DFT results

* PbSSeSn, Sn_Pb× defect in a sheet, supercell of 36 atoms: LDA (remark: doubtful) EA 3.7 eV